First-principles data

We ran transition-state theory on r²SCAN+rVV10 on tetrakis(dimethylamido)hafnium adsorbed on a full inhibitor layer of benzotriazole (bound by benzotriazole + OH* → C6H4N3* + H2O; 2.1 per nm²) on amorphous SiO2 film surface with an areal OH density of 4.1/nm² (lateral cell area: 1.45 nm²) (remark: not checked against measurements; one patch of a glass that a learned potential made; the slab has a lower form; with estimated vibrations) and found that its Ea(molecular desorption, 250 °C) in the Arrhenius rate law is 0.75 eV, its log10 A (s⁻¹), molecular desorption, 250 °C is 19.1, its common logarithm of k_des in s⁻¹ for the molecularly adsorbed species leaving intact at 150 °C is 10.2, its common logarithm of k_des in s⁻¹ for the molecularly adsorbed species leaving intact at 250 °C is 11.9 and its common logarithm of k_des in s⁻¹ for the molecularly adsorbed species leaving intact at 350 °C is 13.0.
We ran transition-state theory on r²SCAN+rVV10 on bis(ethylcyclopentadienyl)ruthenium adsorbed on a full inhibitor layer of butanal (bound by butanal → C4H7O* + ½ H2; 4.0 per nm²) on clean W(110) (lateral cell area: 1.48 nm²) (remark: not checked against measurements; with estimated vibrations) and found that its Ea(molecular desorption, 250 °C) in the Arrhenius rate law is 0.56 eV, its log10 A (s⁻¹), molecular desorption, 250 °C is 18.2, its common logarithm of k_des in s⁻¹ for the molecularly adsorbed species leaving intact at 150 °C is 11.5 and its common logarithm of k_des in s⁻¹ for the molecularly adsorbed species leaving intact at 250 °C is 12.8.